Simulation summary

With DFT-r2SCAN, we obtain for YScZn4 [F-43m] a nearest neighbours (Zn–Zn) of 2.65 Å, a nearest neighbours (Sc–Zn) of 3.12 Å and a nearest neighbours (Y–Zn) of 3.12 Å. Calculations on CaLa2Mg9 [R-3m] with DFT-r2SCAN yield a nearest neighbours (Mg–Mg) of 3.05 Å, a nearest neighbours (Ca–Mg) of 3.56 Å and a nearest neighbours (La–Mg) of 3.59 Å. With r2SCAN+U, we obtain for Fr2NaNiF6 [I4/mmm] a nearest neighbours (Ni–F) of 1.83 Å, a nearest neighbours (Na–F) of 2.31 Å and a nearest neighbours (Fr–F) of 3.13 Å. Calculations on Ni12IrZn3 [P4/mmm] with DFT-r2SCAN yield a nearest neighbours (Ni–Zn) of 2.48 Å, a nearest neighbours (Ni–Ni) of 2.49 Å and a nearest neighbours (Ni–Ir) of 2.52 Å. With r2SCAN+U+rVV10, we obtain for Rb3Cd2MnBr9 [P-3m1] a nearest neighbours (Mn–Br) of 2.66 Å, a nearest neighbours (Cd–Br) of 2.73 Å and a nearest neighbours (Rb–Br) of 3.82 Å. With r2SCAN+rVV10, we obtain for delafossite TlYbSe2 a nearest neighbours (Yb–Se) of 2.84 Å and a nearest neighbours (Tl–Se) of 3.24 Å. With DFT-r2SCAN, we obtain for KNa2Pu2O7 [Cmcm] a nearest neighbours (Pu–O) of 1.91 Å, a nearest neighbours (Na–O) of 2.24 Å and a nearest neighbours (K–O) of 2.99 Å. Calculations on CaFeCoC2 [I-4m2] with DFT-r2SCAN yield a nearest neighbours (Co–C) of 1.90 Å, a nearest neighbours (Fe–C) of 1.90 Å and a nearest neighbours (Ca–C) of 2.91 Å. With r2SCAN+rVV10, we obtain for Ba2Ag4SnBi3 [P-4m2] a nearest neighbours (Ag–Bi) of 2.81 Å, a nearest neighbours (Ag–Sn) of 2.89 Å and a nearest neighbours (Ba–Bi) of 3.67 Å. With r2SCAN+U+rVV10, we obtain for HgMnI3 [P-1] a nearest neighbours (Hg–Hg) of 2.61 Å and a nearest neighbours (Mn–I) of 2.67 Å. Calculations on CsK2HgBr5 [Immm] with r2SCAN+rVV10 yield a nearest neighbours (Hg–Br) of 2.69 Å, a nearest neighbours (K–Br) of 3.18 Å and a nearest neighbours (Cs–Br) of 3.91 Å. Calculations on FeIrO5 [P-1] with r2SCAN+U yield a nearest neighbours (Ir–O) of 1.81 Å and a nearest neighbours (Fe–O) of 1.92 Å.